Calculated properties

Tl2PbBr4 [I-42d] by r2SCAN+rVV10 → density 7.05 g/cm3, energy relative to competing phases 26 meV/atom, atomisation energy per atom 2.95 eV atom⁻¹
Ce2Ni2In [P4/mbm] by DFT-r2SCAN → volume 20 A^3/atom
TaVO4 [I41md, No. 109] by r2SCAN+U → formation energy -3.0 eV atom⁻¹
Ga4AsP3 [I-42m] by DFT-r2SCAN → magnetization M 0.0 μB/atom